DFT results

| Formula | Symmetry | Theory | Result |
|---|---|---|---|
| Co2NiAl9 | Immm | DFT-r2SCAN | nearest neighbours (Ni–Al) 2.32 Å; nearest neighbours (Co–Al) 2.33 Å; nearest neighbours (Al–Al) 2.48 Å |
| Ca4MgAg3 | P4/mmm | DFT-r2SCAN | nearest neighbours (Ca–Ag) 3.20 Å; nearest neighbours (Ca–Mg) 3.30 Å |
| Ti3CuC | Cmcm | DFT-r2SCAN | nearest neighbours (Ti–C) 2.10 Å; nearest neighbours (Ti–Cu) 2.59 Å |
| Ca4Pd3 | C2/c | DFT-r2SCAN | nearest neighbours (Pd–Pd) 2.86 Å; nearest neighbours (Ca–Pd) 2.88 Å |
| TaAu | P4/nmm | DFT-r2SCAN | nearest neighbours (Au–Au) 2.87 Å; nearest neighbours (Ta–Ta) 2.87 Å |
| Tl2Ag2UTe4 | C2/m | r²SCAN+rVV10 | nearest neighbours (Ag–Te) 2.79 Å; nearest neighbours (U–Te) 3.07 Å; nearest neighbours (Tl–Te) 3.41 Å |
| CsSb4F13 | I-4 | DFT-r2SCAN | nearest neighbours (Sb–F) 1.94 Å; nearest neighbours (Cs–F) 2.95 Å |
| LaY3Ga4 | P4/mmm | DFT-r2SCAN | nearest neighbours (Y–Ga) 3.08 Å; nearest neighbours (La–Ga) 3.19 Å |
| C6H10N2Na2O10S2Zn | P21/c | r²SCAN+rVV10 | nearest neighbours (N–H) 1.02 Å; nearest neighbours (C–H) 1.09 Å; nearest neighbours (C–O) 1.25 Å; nearest neighbours (O–S) 1.47 Å; nearest neighbours (Zn–O) 2.06 Å; nearest neighbours (Na–O) 2.28 Å |
| Fe5RhAl6 | Cmmm | DFT-r2SCAN | nearest neighbours (Fe–Al) 2.53 Å; nearest neighbours (Rh–Al) 2.55 Å |
| Sr3Ni4Ge4 | Immm | DFT-r2SCAN | nearest neighbours (Ni–Ge) 2.38 Å; nearest neighbours (Sr–Ni) 3.15 Å |
| La5Ga3 | P4/ncc | DFT-r2SCAN | nearest neighbours (Ga–Ga) 2.65 Å; nearest neighbours (La–Ga) 3.11 Å |
| C15H11ClO4 | P21 | r²SCAN+rVV10 | nearest neighbours (H–O) 0.98 Å; nearest neighbours (C–H) 1.08 Å; nearest neighbours (C–O) 1.22 Å; nearest neighbours (C–C) 1.38 Å; nearest neighbours (C–Cl) 1.73 Å |
| Ca2PbSnTe4 | I4/mmm | r²SCAN+rVV10 | nearest neighbours (Sn–Te) 3.16 Å; nearest neighbours (Ca–Te) 3.19 Å; nearest neighbours (Pb–Te) 3.19 Å |
| D022 MoNi3 | - | DFT-r2SCAN | nearest neighbours (Mo–Ni) 2.51 Å; nearest neighbours (Ni–Ni) 2.51 Å |
| ErCuIn | P-62m | DFT-r2SCAN | nearest neighbours (Cu–In) 2.70 Å; nearest neighbours (Er–Cu) 2.95 Å |
| VBrCl | P3m1 | r²SCAN+U+rVV10 | nearest neighbours (V–Cl) 2.52 Å; nearest neighbours (V–Br) 2.63 Å |
| NaIF6 | R-3 | DFT-r2SCAN | nearest neighbours (I–F) 2.00 Å; nearest neighbours (Na–F) 2.28 Å |
| Ca6Au2N | P21/c | DFT-r2SCAN | nearest neighbours (Ca–N) 2.39 Å; nearest neighbours (Ca–Au) 2.98 Å |
| Dy(OH)2Cl | P21/m | r²SCAN+rVV10 | nearest neighbours (O–H) 0.97 Å; nearest neighbours (Dy–O) 2.31 Å; nearest neighbours (H–Cl) 2.44 Å |
| Ag3TiF9 | Cc | DFT-r2SCAN | nearest neighbours (Ti–F) 1.83 Å; nearest neighbours (Ag–F) 2.05 Å |
| RaFeBr4 | I4122 | r²SCAN+U+rVV10 | nearest neighbours (Fe–Br) 2.45 Å; nearest neighbours (Ra–Br) 3.34 Å |
| Y3SbO7 | Cmcm | DFT-r2SCAN | nearest neighbours (Sb–O) 1.97 Å; nearest neighbours (Y–O) 2.20 Å |
| BaCm2F8 | C2/m | DFT-r2SCAN | nearest neighbours (Cm–F) 2.33 Å; nearest neighbours (Ba–F) 2.70 Å |
| Zr4VRu5 | P4/mmm | DFT-r2SCAN | nearest neighbours (V–Ru) 2.68 Å; nearest neighbours (Zr–Ru) 2.80 Å |
| Ca5Ge2Sb2 | Cmce | r²SCAN+rVV10 | nearest neighbours (Ge–Ge) 2.46 Å; nearest neighbours (Ca–Sb) 3.13 Å |
| Na3LiNiRuO6 | C2 | r²SCAN+U | nearest neighbours (Ru–O) 1.93 Å; nearest neighbours (Ni–O) 1.94 Å; nearest neighbours (Li–O) 2.10 Å; nearest neighbours (Na–O) 2.27 Å |
| La3Ni2Zn2 | C2/m | DFT-r2SCAN | nearest neighbours (Ni–Ni) 2.51 Å; nearest neighbours (Ni–Zn) 2.56 Å; nearest neighbours (La–Ni) 2.80 Å |
| HoMgIn | P-62m | DFT-r2SCAN | nearest neighbours (Mg–In) 2.89 Å; nearest neighbours (Ho–In) 3.21 Å |
| BaRhIn2 | Cmcm | DFT-r2SCAN | nearest neighbours (Rh–In) 2.79 Å; nearest neighbours (Ba–Rh) 3.04 Å |
| Ru2Pt | P-3m1 | DFT-r2SCAN | nearest neighbours (Ru–Ru) 2.57 Å; nearest neighbours (Pt–Pt) 2.71 Å |
| calcium peroxide | Cmcm | DFT-r2SCAN | nearest neighbours (O–O) 1.50 Å; nearest neighbours (Ca–O) 2.37 Å |